With transition-state theory on ωB97M-V//r²SCAN+rVV10, we obtain for the reaction O-H* + Hf(MeCp)2Me(OMe) → O-Hf(MeCp)2(OMe)* + CH4 (Hf(MeCp)2Me(OMe) = methoxo(methyl)bis(methylcyclopentadienyl)hafnium) at a full inhibitor layer of butylphosphonic acid (bound by BuPO3H2 + OH* → PC4H10O3* + H2O; 3.4 per nm²) on a-SiO2 slab with 4.1 surface OH per nm² (1.45 nm² cell, gas at 10 Pa) (remark: not checked against measurements; from a constrained structure, not a true saddle; one patch of a glass that a learned potential made; the slab has a lower form; with estimated vibrations) a lg(k/s⁻¹) for the reaction starting from the adsorbed state, 250 °C of -31.1.